hybrid DFT (HSE06) run on Hf5ScN6 [C2/m], neutral Hf-site vacancy (site 1 of 3), simulation box of 36 atoms finished: electronic density of states near the Fermi level (within about 0.4 eV) = 0.161 states/eV per atom